Simulation summary

α-cristobalite SiO2(101) with 4.9 single silanols per nm², reaction O-AlMe2* + iPrOH → O-AlMe(OiPr)* + CH4 (co-reactant's ligand exchange; following O-H* + AlMe3 → O-AlMe2* + CH4; the grafted Al is bonded to one O and one OH of the surface), 1.63 nm² cell; HSE06-D3(BJ)//r²SCAN+rVV10; computed energy gap of the unreacted thin slab including surface states 5.93 eV; position of the slab's highest filled level on the vacuum scale prior to the reaction step -7.30 eV; pre-reaction slab LUMO (vs. vacuum) -1.37 eV; computed energy gap of the thin slab including surface states at the reaction's saddle point 6.53 eV; computed final-state band gap E_g of the thin slab (with surface states, without any gas-phase product) 7.22 eV; vacuum-referenced highest occupied level of the reacted slab once any volatile product has desorbed -8.26 eV
β-Si3N4(0001) with 6.0 NH2 and 6.0 NH per nm², reaction Al-N-H* + SiH2I2 → Al-N-SiH2I* + HI (next cycle's ligand exchange; following N-H* + AlMe3 → N-AlMe2* + CH4 and then N-AlMe2* + NH3 → N-AlMe(NH2)* + CH4 and then N-AlMe(NH2)* + NH3 → N-Al(NH2)2* + CH4; the grafted Al is bonded to one N and two NH2 of the surface), 1.50 nm² cell; HSE06-D3(BJ)//r²SCAN+rVV10 (remark: the saddle covers only a later part of the step); computed energy gap of the thin slab including surface states at the reaction's saddle point 3.79 eV